DFT results

At the LAK on r2SCAN geometries level, an O atom (neighbours In at 2.06 Å (which has 6 O), In at 2.08 Å (5 O), In at 2.09 Å (5 O); 2.51 Å from the defect) at interstitial H (charge 0; as H on metal; nearest metals Ga at 2.2 Å, Ga at 2.9 Å, In at 3.1 Å, Ga at 3.3 Å and Ga at 3.3 Å) in amorphous In-Ga oxide (In:Ga = 1:5) (remark: a learned potential made the glass; the structure isn't a minimum in HSE06; this form is never the stable one in HSE06) shows a net s spin on the atom (in its PAW sphere) of 0.003 electrons and a net p spin on the atom (in its PAW sphere) of 0.030 electrons.
At the PBEsol (partly with r2SCAN force constants) + T-matrix and Boltzmann transport level, O_As in aluminum arsenide (q = -1, O relaxed off-site, no electron–phonon scattering, defect density 1e20 cm⁻³, T = 300 K, relaxation time approximation) (remark: the same calculation in r2SCAN missed its lab check on dopants that give free carriers; the defect's scattering is probably a little low) shows a phonon frequency (below which 50% of the heat is carried) of 1.4 THz and a phonon mean free path (below which 50% of the heat is carried) of 380 nm.
According to DD-r2SCAN, O_i in polar orthorhombic hafnium oxide [Pca2_1] (charge-state-specific ground-state geometry) (remark: not checked against measurements) has a relaxation volume (charge -2, Fermi level at the valence band top) of 7.6 Å³, a relaxation volume (charge -2, Fermi level at the conduction band bottom) of 4.0 Å³, a slope of the formation energy with tensile biaxial strain in the (001) plane (charge -2, Fermi level at the valence band top) of -19 meV/% and a slope of the formation energy with tensile strain under uniaxial stress along [100] (charge -2, Fermi level at the valence band top) of 33 meV/%.
At the r2SCAN with a full core hole level, an O atom (neighbours Zn at 1.94 Å (which has 4 O), Zn at 1.95 Å (5 O), Zn at 1.97 Å (4 O), In at 2.08 Å (6 O)) in a-In–Ga–Zn–O with cation ratio In:Ga:Zn = 1:3:6 (melt-quench model no. 2, without defects, 1 eV smearing, energy calibration from the experimental ZnO peak position) (remark: not checked against measurements; a learned potential made the glass) shows a peak cross-section of the O K-edge absorption (1st of 2 peaks) of 1.03 Mb and a peak cross-section of the O K-edge absorption (2nd of 2 peaks) of 1.03 Mb.